Computed values

Crystal, Symmetry, Method, Result
titanium tantalum zinc carbide (Ti2TaZnC), No. 123, DFT-r2SCAN, C-site V_zz -0.30 ×10²¹ V/m²; EFG asymmetry parameter η at the C site 0.00
CeNiSn3 intermetallic, No. 65, DFT-r2SCAN, average Ce Bader charge 1.42 e; average Ni Bader charge -0.60 e; average Sn Bader charge -0.27 e
LiN3O4·2H2O, No. 15, r²SCAN+rVV10, B/G ratio 1.98; longitudinal wave velocity 4.56 km/s; sound velocity v_T (shear mode) 2.50 km/s; average elastic wave velocity v_m 2.79 km/s; θ_Debye 396 K; minimum lattice thermal conductivity κ_min 1.2 W m⁻¹ K⁻¹
nickel gold selenide (Ni4AuSe8), No. 216, DFT-r2SCAN, Re ε_r at 633 nm wavelength -1.5; Im(ε) at 633 nm 14
TaCuAu2, P4/mmm, DFT-r2SCAN, shear modulus μ 53.5 GPa; elastic modulus (E) 146 GPa; Poisson's ratio ν 0.37; D_calc 16.7 g/cm3; bulk modulus under hydrostatic loading 182 GPa; universal anisotropy 2.7
C18H28N2O2, P-1, r²SCAN+rVV10, stiffness coefficient c44 5.7 GPa; stiffness coefficient c55 11.8 GPa; stiffness coefficient c66 9.6 GPa; stiffness coefficient c14 2.7 GPa; stiffness coefficient c15 1.7 GPa; stiffness coefficient c16 2.9 GPa
Ir4PdIn5 intermetallic, No. 123, DFT-r2SCAN, average Bader volume of Pd 18.3 Å^3; average Bader volume of Ir 19.9 Å^3; average Bader volume of In 14.2 Å^3
SnSi2Se6, No. 15, DFT-HSE06, "theoretical smallest direct band-gap energy E_g,dir 2.15 eV; theoretical band gap including spin-orbit coupling 2.03 eV; theoretical SOC-corrected minimum direct gap 2.06 eV"
lanthanum magnesium antimonide (La3Mg2Sb6), No. 12, r²SCAN+rVV10, number of 5d electrons per lanthanum atom in filled states 2.1; number of 4f electrons per lanthanum atom in filled states 0.2; centroid of the occupied La 4f PDOS (E_F = 0) -1.67 eV; number of 5s electrons per antimony atom in filled states 1.6; centroid of the occupied Sb 5s PDOS (E_F = 0) -9.28 eV; number of 5p electrons per antimony atom in filled states 3.8
La3Ni4Sb4, Immm, DFT-r2SCAN, average Bader volume of La 22.9 Å^3; average Bader volume of Ni 17.0 Å^3; average Bader volume of Sb 27.4 Å^3
Na2NiSe2, Cmc21, DFT-HSE06, "theoretical smallest direct band-gap energy E_g,dir 2.46 eV; theoretical band gap including spin-orbit coupling 1.92 eV"
MnN2Se2, No. 12, r²SCAN+rVV10, stiffness coefficient c46 -1.8 GPa